Calculations on α-Sr2VO4 [I4/mmm] (+0.75% biaxial strain in the (110) plane) with DFT (PBEsol) yield a density of states within about 0.2 eV of the Fermi level of 0.323 states/eV per atom, a spin polarisation near the Fermi level of 82.59 %, a largest spin moment on one atom of 0.591 μB, an energy relative to the unstrained cell of 1.185 meV/atom and a mean in-plane stress, positive in tension of 2.066 GPa.

With DFT (PBE), we obtain for Al6 Cu3 Mn2 Re1 [C2/m, monoclinic] (+4.5% uniaxial strain along [001]) a density of states within about 0.4 eV of the Fermi level of 0.455 states/eV per atom, a spin polarisation near the Fermi level of -14.39 %, a largest spin moment on one atom of 2.594 μB, an energy relative to the unstrained cell of 6.493 meV/atom and a uniaxial stress, positive in tension of 3.433 GPa.

Calculations on an isolated sheet of C1 Ge1 Pb1 Te1 (-1% biaxial strain in its plane) with DFT (PBE) (remark: doubtful) yield a work function of 3.07 eV.

Calculations on CuAu-I ordered InGaAs2 [P-4m2] with DFT (r2SCAN) yield a lattice constant a of 4.154 Å, a lattice constant c of 5.918 Å, a density of 5.436 g/cm³, a mean distance to the nearest neighbour of 2.518 Å, a shortest distance from In to its first shell of neighbours of 2.620 Å and a longest distance from In to its first shell of neighbours of 2.620 Å.

With MACE-MPA-0 (machine-learned potential), we obtain for V2CrO6 [I-42m] (remark: without LO-TO splitting) a highest zone-center phonon of 911 cm-1.

With MACE-MPA-0 (machine-learned potential), we obtain for Ag3 In4 [I4/mmm, tetragonal] (-1.5% uniaxial strain along [001]) a volume of 22.8 Å³/atom.

Calculations on ordered InSe0.75S0.25 [Pm, monoclinic] with PBE+D3(BJ) yield an electron effective mass of 0.08 m_e.

With PET-MAD-S 1.6 (machine-learned potential), we obtain for Ag1 Al1 [Pmmn, orthorhombic] (+2.4% biaxial strain in the (010) plane) (remark: without LO-TO splitting) a highest zone-center phonon of 256 cm-1.

Calculations on Cl5 K1 Sn2 [I4/mcm, tetragonal] (at 2 GPa) with DFT (r2SCAN) yield a hole mass (harmonic mean over directions) of 1.124 m_e.

With MACE-MPA-0 (machine-learned potential), we obtain for Au2 O4 Zn1 [I4_1/amd, tetragonal] an elastic constant C44 of 13.43 GPa, a Poisson's ratio (Hill average) of 0.327, a longitudinal speed of sound in a polycrystal of 3.331 km/s, a transverse speed of sound in a polycrystal of 1.689 km/s and an elastic Debye temperature of 229.9 K.

Calculations on Cu2CdTiS4 [I-42m] (-1.5% biaxial strain in the (110) plane) with DFT (PBEsol) yield a strain normal to the (110) plane of 1.695 %.

With DFT (PBEsol), we obtain for Au1 Hg1 P2 Pb1 [Cm, monoclinic] (-2.4% uniaxial strain along [001]) a volume of 21.8 Å³/atom.

Calculations on TaW [Cmmm] with revPBE yield a computed band gap of 0.00 eV.

With MACE-MPA-0 (machine-learned potential), we obtain for NiVAs2 [Pmn21] a shear modulus (Hill average) of 59.58 GPa, a Young's modulus (Hill average) of 151.4 GPa, a Poisson's ratio (Hill average) of 0.271, a longitudinal speed of sound in a polycrystal of 5.126 km/s, a transverse speed of sound in a polycrystal of 2.874 km/s and an elastic Debye temperature of 386.7 K.

With DFT (PBE), we obtain for C1 N1 Nb1 Ta1 [P-6, hexagonal] a density of states within about 0.4 eV of the Fermi level of 0.364 states/eV per atom.

With DFT (PBEsol), we obtain for Mg5 O7 Zn2 [R-3m, rhombohedral] (-2.25% uniaxial strain along [11-20]) a hole mass (harmonic mean over directions) of 1.095 m_e, an energy relative to the unstrained cell of 4.425 meV/atom and a uniaxial stress, positive in tension of -6.674 GPa.

With optB88-vdW, we obtain for As1 In2 N1 [R3m, rhombohedral] (-3% biaxial strain in the (11-20) plane) a computed band gap of 0.00 eV.

Calculations on Mo1 S1 Se1 [P-3m1, trigonal] with PET-MAD-S 1.6+D3(BJ) (machine-learned potential) yield an elastic constant C44 of 9.19 GPa and a Poisson's ratio (Hill average) of 0.223.

Calculations on CGe4Si7 [Cm] with DFT (r2SCAN) yield a formation energy of 0.19 eV/atom.

With PET-MAD-S 1.6 (machine-learned potential), we obtain for Ga1 Sc2 [P6_3/mmc, hexagonal] a formation energy of -0.56 eV/atom.

Calculations on Re3MoO12 [Im-3m] (on the lattice of W3MoO12) with DFT (PBE) yield a mean distance to the nearest neighbour of 1.907 Å and a mean distance from the Re site to its 6 nearest neighbours of 1.910 Å.

With MACE-MPA-0+D3(BJ) (machine-learned potential), we obtain for Ca1 O9 Pb2 Ti3 [P4mm, tetragonal] a bulk modulus of 95 GPa.

Calculations on Al1 In1 O6 Sc2 [R3, rhombohedral] (+2% biaxial strain in the (0001) plane) with DFT (PBE) yield an electron effective mass of 0.45 m_e.

Calculations on Ni1 P1 Re1 [P-62m, hexagonal] (on the lattice of MnNiP) with DFT (PBE) yield a density of states within about 0.2 eV of the Fermi level of 0.420 states/eV per atom.